Computed values

1. Sc3Ag2Ir in P-3m1, no. 164: WC (remark: doubtful: it includes the strain energy of another functional's geometry) mixing enthalpy with respect to Pm-3m ScIr and Pm-3m ScAg -7.706 meV atom⁻¹